Simulation summary

Within harmonic transition-state theory on RPBE//rev-vdW-DF2, the reaction Mo((CH3)3CN)2(N(CH3)2)2* → Mo((CH3)3CN)2(CH3NCH2)(N(CH3)2)* + H* on Mo(321) precovered with 5.4 CO per nm² (1.67 nm² cell) (remark: the barrier may be far too high, as the path may not begin at the reactant's lowest pose; may be too fast, as any rise to the separated fragments isn't counted) is found to have a log10 of the unblocked reaction probability per gas-surface encounter at 300 °C (no blocking by the layer) of -35.6.
Within harmonic transition-state theory on RPBE//rev-vdW-DF2, the splitting of surface-bound H2O2 into 2 surface-bound OH fragments on the (111) face of iridium already carrying 7.8 CO per square nanometer (1.03 nm² cell) (remark: the layer rearranges into a higher form than its reference, and a lower one may exist; any barrier to entering the layer is left out) is found to have a log10 of the unblocked reaction probability per gas-surface encounter at 300 °C (no blocking by the layer) of -9.9.
the elementary step WOCl4* → WOCl3* + Cl* on Si-terminated WSi2(112) (tetragonal phase) at an initial Cl* coverage of 6.4 nm⁻² (1.24 nm² cell) was studied in harmonic transition-state theory on r²SCAN+rVV10//rev-vdW-DF2 (remark: the same calculation in rev-vdW-DF2 missed its lab check on clean surfaces' barriers; the layer has a lower arrangement that the search missed; the surface itself rearranges; may include a further rebuilding of the surface; any barrier to entering the layer is left out; only an estimate, as no saddle converged; may be too fast, as any rise to the separated fragments isn't counted), where its log10 of the unblocked reaction probability per gas-surface encounter at 300 °C (no blocking by the layer) equals -5.9.
the reaction Al(N(CH3)2)3* → Al(N(CH3)2)2* + N(CH3)2* on Al-terminated RuAl(100) precovered with 1.9 (EtCp) per nm² (1.61 nm² cell) was studied in harmonic transition-state theory on rev-vdW-DF2 (remark: this method missed its lab check on clean surfaces' barriers; the layer has a lower arrangement that the search missed; the layer rearranges into a higher form than its reference, and a lower one may exist; the search may have missed a lower arrangement of the layer; may be too fast, as any rise to the separated fragments isn't counted), where its log10 of the unblocked reaction probability per gas-surface encounter at 300 °C (no blocking by the layer) equals 0.0.
the reaction Ni(dmap)2* → Ni(dmap)* + dmap* on Ni/Si-terminated NiSi(111) precovered with 3.9 I per nm² (1.54 nm² cell, dmap: 1-dimethylamino-2-propoxide) was studied in harmonic transition-state theory on optB88-vdW//rev-vdW-DF2 (remark: the same calculation in rev-vdW-DF2 missed its lab check on clean surfaces' barriers; any barrier to entering the layer is left out; may be too fast, as any rise to the separated fragments isn't counted), where its log10 of the unblocked reaction probability per gas-surface encounter at 300 °C (no blocking by the layer) equals 0.0.
Within harmonic transition-state theory on RPBE//rev-vdW-DF2, RhCl(PF3)2(ads) → Rh(PF3)2(ads) + Cl(ads) on Rh(211) at an Al precoverage of 5.6 nm⁻² (1.78 nm² cell) (remark: may be too fast, as any rise to the separated fragments isn't counted) is found to have a log10 of the reaction probability per gas-surface collision at 300 °C of 0.0.
the reaction Al(CH3)3* → Al(CH3)2* + CH3* on Al-terminated γ-TiAl(110) precovered with 6.6 I per nm² (1.37 nm² cell) was studied in harmonic transition-state theory on optB88-vdW//rev-vdW-DF2 (remark: the same calculation in rev-vdW-DF2 missed its lab check on clean surfaces' barriers; the saddle has no imaginary mode on a rigid slab; the surface itself rearranges; the layer rearranges into a higher form than its reference, and a lower one may exist; may include a further rebuilding of the surface; getting through the layer probably has a higher barrier; may be too fast, as any rise to the separated fragments isn't counted), where its log10 of the unblocked reaction probability per gas-surface encounter at 300 °C (no blocking by the layer) equals -21.1.
the reaction Ru(EtCp)(dmpd)* → Ru(EtCp)* + dmpd* on Ru(10-15) precovered with 5.9 CO per nm² (1.69 nm² cell, dmpd: 2,4-dimethylpentadienyl) was studied in harmonic transition-state theory on optB88-vdW//rev-vdW-DF2 (remark: the same calculation in rev-vdW-DF2 missed its lab check on clean surfaces' barriers; the barrier may be too high, as the path starts above the reactants' lowest state; any barrier to entering the layer is left out; only an estimate, as no saddle converged; may be too fast, as any rise to the separated fragments isn't counted), where its log10 of the unblocked reaction probability per gas-surface encounter at 300 °C (no blocking by the layer) equals 0.0.
the reaction MoF5* → MoF4* + F* on Si-terminated tetragonal MoSi2(112) precovered with 6.5 CH3 per nm² (1.24 nm² cell) was studied in harmonic transition-state theory on optB88-vdW//rev-vdW-DF2 (remark: the same calculation in rev-vdW-DF2 missed its lab check on clean surfaces' barriers; the layer has a lower arrangement that the search missed; the saddle has no imaginary mode on a rigid slab; the surface itself rearranges; the layer rearranges into a higher form than its reference, and a lower one may exist; may include a further rebuilding of the surface; may be too fast, as any rise to the separated fragments isn't counted), where its log10 of the unblocked reaction probability per gas-surface encounter at 300 °C (no blocking by the layer) equals -0.3.
the reaction Cu(hfac)2* → Cu(hfac)* + hfac* on Al-terminated θ-CuAl2(001) precovered with 10.9 H per nm² (1.83 nm² cell, hfac: hexafluoroacetylacetonate) was studied in harmonic transition-state theory on r²SCAN+rVV10//rev-vdW-DF2 (remark: the same calculation in rev-vdW-DF2 missed its lab check on clean surfaces' barriers; the saddle has no imaginary mode on a rigid slab; the surface itself rearranges; the layer rearranges into a higher form than its reference, and a lower one may exist; may be too fast, as any rise to the separated fragments isn't counted), where its log10 of the unblocked reaction probability per gas-surface encounter at 300 °C (no blocking by the layer) equals 0.0.
Within harmonic transition-state theory on optB88-vdW//rev-vdW-DF2, Br loss from NbBr5* to give NbBr4* and Br* on the Si-terminated (10-12) facet of NbSi2 already carrying 9.8 H adatoms per nm² (1.53 nm² cell) (remark: the same calculation in rev-vdW-DF2 missed its lab check on clean surfaces' barriers; the surface itself rearranges; the layer rearranges into a higher form than its reference, and a lower one may exist; may be too fast, as any rise to the separated fragments isn't counted) is found to have a log10 of the unblocked reaction probability per gas-surface encounter at 300 °C (no blocking by the layer) of 0.0.
Within harmonic transition-state theory on r²SCAN+rVV10//rev-vdW-DF2, Al(CH3CH(CH2)CH3)3* → Al(CH3CH(CH2)CH3)2* + CH3CH(CH2)CH3* on the mixed Al/Ni-terminated (110) surface of NiAl with 6.1 Cl/nm² preadsorbed (1.64 nm² cell) (remark: the same calculation in rev-vdW-DF2 missed its lab check on clean surfaces' barriers; the saddle has no imaginary mode on a rigid slab; the layer rearranges into a higher form than its reference, and a lower one may exist; the search may have missed a lower arrangement of the layer; the saddle is mainly another motion than the bond's breaking; may be too fast, as any rise to the separated fragments isn't counted) is found to have a log10 of the unblocked reaction probability per gas-surface encounter at 300 °C (no blocking by the layer) of -1.4.
Within harmonic transition-state theory on rev-vdW-DF2, the formation of Al(CH3)2* and Cl* from Al(CH3)2Cl* on the Al/Sc-terminated Al3Sc(111) slab with I preadsorbed at an areal density of 5.2 nm⁻² (1.16 nm² cell) (remark: this method missed its lab check on clean surfaces' barriers; the saddle has no imaginary mode on a rigid slab; any barrier to entering the layer is left out; may be too fast, as any rise to the separated fragments isn't counted) is found to have a log10 of the unblocked reaction probability per gas-surface encounter at 300 °C (no blocking by the layer) of -1.8.
Within harmonic transition-state theory on r²SCAN+rVV10//rev-vdW-DF2, the reaction Co(acac)2* → Co(CH3C(O)CHC(CH2)O)(acac)* + H* on Co/Si-terminated CoSi(100) precovered with 3.8 I per nm² (1.56 nm² cell, acac: acetylacetonate) (remark: the same calculation in rev-vdW-DF2 missed its lab check on clean surfaces' barriers; the barrier may be too high, as the path starts above the reactants' lowest state; the search may have missed a lower arrangement of the layer; the slab's lower magnetic state isn't used; may be too fast, as any rise to the separated fragments isn't counted; may be bound too weakly, as this method favours another spin) is found to have a log10 of the unblocked reaction probability per gas-surface encounter at 300 °C (no blocking by the layer) of -0.2.
Within harmonic transition-state theory on RPBE//rev-vdW-DF2, the reaction SiCl4* → SiCl3* + Cl* on Ru/Si-terminated CsCl-type RuSi(110) precovered with 3.1 PF3 per nm² (0.97 nm² cell) (remark: DFT didn't follow the whole path; may be too fast, as any rise to the separated fragments isn't counted) is found to have a log10 of the unblocked reaction probability per gas-surface encounter at 300 °C (no blocking by the layer) of -25.0.
the reaction Si2Cl6* → 2 SiCl3* on Ni-terminated δ-Ni2Si(100) (axes b < a < c) precovered with 1.9 PF3 per nm² (1.05 nm² cell) was studied in harmonic transition-state theory on r²SCAN+rVV10//rev-vdW-DF2 (remark: the same calculation in rev-vdW-DF2 missed its lab check on clean surfaces' barriers; close to its periodic image, so may depend on the cell's size; any barrier to entering the layer is left out; only an estimate, as no saddle converged), where its log10 of the unblocked reaction probability per gas-surface encounter at 300 °C (no blocking by the layer) equals 0.0.
Within harmonic transition-state theory on RPBE//rev-vdW-DF2, the reaction SiHCl3* → SiHCl2* + Cl* on Si-terminated MnP-type RhSi(011) (axes b < a < c) precovered with 3.8 CH2CHCH2 per nm² (1.58 nm² cell) (remark: the layer has a lower arrangement that the search missed; the layer rearranges into a higher form than its reference, and a lower one may exist; any barrier to entering the layer is left out; the saddle is mainly another motion than the bond's breaking; may be too fast, as any rise to the separated fragments isn't counted; further bonds break past the saddle) is found to have a log10 of the unblocked reaction probability per gas-surface encounter at 300 °C (no blocking by the layer) of -12.3.
the reaction SiH3CH3* → CH3* + SiH3* on Si-terminated TaSi2(10-12) precovered with 7.9 CH3 per nm² (1.53 nm² cell) was studied in harmonic transition-state theory on rev-vdW-DF2 (remark: this method missed its lab check on clean surfaces' barriers; the layer has a lower arrangement that the search missed; the barrier may be too high, as the path starts above the reactants' lowest state; the surface itself rearranges; counts from the reactant's rearranged layer; the top may be too high, as its layer is in a higher form than the reactant's; further bonds break past the saddle), where its log10 of the unblocked reaction probability per gas-surface encounter at 300 °C (no blocking by the layer) equals -22.7.